Computed values

| compound | space group | case | theory | result |
|---|---|---|---|---|
| ordered In0.5Ga0.5S0.5Se0.5 | R3m, #160 | - | HSE06@PBE | calculated lowest direct bandgap 1.558 eV |
| Ga3AlO6 | Cm | -1.5% biaxial strain in the (001) plane, other dimensions held | GFN1-xTB (tight binding) | strain energy 4.665 meV/atom; average in-plane stress (tensile positive) -4.655 GPa |